{"formula": "trigonal BiTeI", "sg": "P3m1, #156", "case": "atomically thin sheet, 1 layer thick", "xc": "r²SCAN+D3(BJ)", "remark": "doubtful", "ionization potential [eV]": 6.2}
{"formula": "BaSr2O3", "sg": "P-3m1", "case": "(10-10) surface, 9.6 Å film", "xc": "HSE06@PBE", "ionization potential [eV]": 3.8}